Computed values

hybrid DFT (HSE06) run on rhombohedral Al2(CN2)3 (R-3c) finished: calculated least direct gap = 4.20 eV
strained cells' levels (r2SCAN, without spin-orbit coupling) run on cubic NaBiSe2 (Fd-3m), temperature: 600, bands: hse06, carriers: electrons, doping: 19 finished: electrons' deformation potential = 2.1 eV
hybrid DFT (HSE06) run on monoclinic Ga2Si2O7 (C2/c) finished: calculated band gap = 5.94 eV
DFT (r2SCAN) run on tetragonal HfZrCu (P4/nmm), (101)-oriented surface finished: surface energy = 2.11 J/m²